compound & space group & theory & volume [Å³/atom] \\
\hline
titanium(IV) nitride & Pnma, No. 62 & DFT-PBEsol & 9.8 \\